First-principles data

## monoclinic Co₆FeNiPd in Cm, monoclinic
optB88-vdW results
remark: doubtful: it includes the strain energy of another functional's geometry
E_mix (ref. FeCo₆Pd₂ and FeCo₆Ni₂, both C2/m): 4.899 meV atom⁻¹